{"formula": "gaseous Ti(CH2tBu)Cl3⁻", "case": "doublet, anion of: trichloro(neopentyl)titanium", "xc": "ωB97X-D3(BJ)", "zero-point energy [eV]": 4.136}
{"formula": "gaseous GaMe3(py)⁺", "case": "doublet, cation of: trimethyl(pyridine)gallium", "xc": "ωB97X-D3(BJ)", "zero-point energy [eV]": 5.395}